Calculated properties

According to ωB97X-D3(BJ), gaseous GeH(NH2)2 (name: diamidohydridogermanium) has a maximum spin population on an individual amido ligand from Hirshfeld analysis of 0.15.